Calculated properties

According to ωB97M-V/SMD//B3LYP-D4, the first transition state in the aqueous cleavage of the Si-O bond of Si(OCH3)2(CH2OC(O)(CH2CH2CH3))-OCH3 by OH⁻ (3 further explicit waters, etchant at 1 mol/L, associative path; at this point: Si-O forms and H transfer) has a Si–O(leaving group) Wiberg bond index of 0.64, an IAO atomic charge at the Si centre of 1.75 e, an intrinsic atomic orbital (IAO) charge of the departing oxygen of -0.77 e and a Si-O WBO (bond being formed) of 0.22. At the ωB97M-V/SMD//B3LYP-D4 level, the second intermediate in the aqueous cleavage of the Si-O bond of Si(OH)2F-OSiH3 (a cluster model of SiO2) by two HF (3 further explicit waters, etchant at 1 mol/L, its parts already together, associative path; at this point: adduct) shows a Si–O(leaving group) Wiberg bond index of 0.69, an IAO atomic charge at the Si centre of 1.97 e and an intrinsic atomic orbital (IAO) charge of the departing oxygen of -1.02 e. At the ωB97M-V/SMD//B3LYP-D4 level, the intermediate (IM) on the aqueous-phase pathway for Si–O bond breaking by HCl in the Si(OSiH₃)₂F-OSiH₃ cluster model of SiO₂ (3 further explicit waters, etchant at 1 mol/L, its parts already together, associative path; at this point: adduct) shows a Si–O(leaving group) Wiberg bond index of 0.68, an IAO atomic charge at the Si centre of 1.83 e, an intrinsic atomic orbital (IAO) charge of the departing oxygen of -0.99 e and a Si–Cl Wiberg index for the newly created bond of 0.47. At the ωB97M-V/SMD//B3LYP-D4 level, the second transition state in the aqueous cleavage of the Si-O bond of Si(OH)-O at a corner of the cube Si8O12, whose other corners bear H (a cluster model of SiO2) by HF2⁻ (3 further explicit waters, etchant at 1 mol/L, associative path; at this point: Si-O breaks and H transfer) shows a Si–O(leaving group) Wiberg bond index of 0.33, an IAO atomic charge at the Si centre of 1.93 e and an intrinsic atomic orbital (IAO) charge of the departing oxygen of -0.91 e. According to ωB97M-V/SMD//B3LYP-D4, the first transition state in the aqueous cleavage of the Si-O bond of SiF3-OSiH3 (a cluster model of SiO2) by two HF (3 further explicit waters, etchant at 1 mol/L, its parts already together, associative path; at this point: Si-F forms and H transfer) has a Si–O(leaving group) Wiberg bond index of 0.80, an IAO atomic charge at the Si centre of 2.12 e, an intrinsic atomic orbital (IAO) charge of the departing oxygen of -1.02 e and a Si-F WBO (bond being formed) of 0.08. At the ωB97M-V/SMD//B3LYP-D4 level, the first transition state in the aqueous cleavage of the Si-O bond of Si(CH3)(OH)2-OSiH3 (a cluster model of a low-k organosilicate) by acid hydrolysis with H3O⁺ (3 further explicit waters, etchant at 1 mol/L, associative path; at this point: Si-O forms and 2 H transfers) shows a Si–O(leaving group) Wiberg bond index of 0.46, an IAO atomic charge at the Si centre of 1.79 e, an intrinsic atomic orbital (IAO) charge of the departing oxygen of -0.88 e and a Si-O WBO (bond being formed) of 0.34. According to ωB97M-V/SMD//B3LYP-D4, the second transition state in the aqueous cleavage of the Si-O bond of SiH2(OH)-OSiH3 (a cluster model of hydrogen silsesquioxane) by H3PO4 (3 further explicit waters, etchant at 1 mol/L, associative path; at this point: Si-O breaks and H transfer) has a Si–O(leaving group) Wiberg bond index of 0.42, an IAO atomic charge at the Si centre of 1.33 e and an intrinsic atomic orbital (IAO) charge of the departing oxygen of -0.94 e. According to ωB97M-V/SMD//B3LYP-D4, the second transition state in the aqueous cleavage of the Si-O bond of Si(OSiH3)2(CH3)-OSiH3 (a cluster model of a low-k organosilicate) by HF with acetic acid (3 further explicit waters, etchant at 1 mol/L, its parts already together, associative path; at this point: H transfer) has a Si–O(leaving group) Wiberg bond index of 0.41, an IAO atomic charge at the Si centre of 1.81 e and an intrinsic atomic orbital (IAO) charge of the departing oxygen of -0.90 e. At the ωB97M-V/SMD//B3LYP-D4 level, the second transition state in the aqueous cleavage of the Si-O bond of Si(OH)2F-OSi(OH)3 (a cluster model of SiO2) by OH⁻ (1 further explicit water, etchant at 1 mol/L, associative path; at this point: Si-O breaks) shows a Si–O(leaving group) Wiberg bond index of 0.22, an IAO atomic charge at the Si centre of 1.94 e and an intrinsic atomic orbital (IAO) charge of the departing oxygen of -1.07 e. According to ωB97M-V/SMD//B3LYP-D4, the second TS in the aqueous Si-O bond-breaking reaction between HF and the Si(OH)₃-OSi(OSiH₃)₃ cluster model of SiO₂ (3 further explicit waters, etchant at 1 mol/L, associative path; at this point: H transfer) has a Si–O(leaving group) Wiberg bond index of 0.64, an IAO atomic charge at the Si centre of 1.91 e and an intrinsic atomic orbital (IAO) charge of the departing oxygen of -1.01 e. At the ωB97M-V/SMD//B3LYP-D4 level, the Si(OSiH₃)(OH)₂-OSiH₃ cluster model of SiO₂ at the second transition state of silicon–oxygen bond scission by H₂F₃⁻ in aqueous medium (3 further explicit waters, etchant at 1 mol/L, associative path; at this point: Si-O breaks and 2 H transfers) shows a Si–O(leaving group) Wiberg bond index of 0.39, an IAO atomic charge at the Si centre of 1.91 e and an intrinsic atomic orbital (IAO) charge of the departing oxygen of -0.90 e. According to ωB97M-V/SMD//B3LYP-D4, the second transition state in the aqueous cleavage of the Si-O bond of SiF2-O in the ring SiF2O(SiH2O)2 (a cluster model of strained SiO2) by water (3 further explicit waters, in pure water, associative path; at this point: H transfer) has a Si–O(leaving group) Wiberg bond index of 0.55, an IAO atomic charge at the Si centre of 1.96 e and an intrinsic atomic orbital (IAO) charge of the departing oxygen of -1.03 e.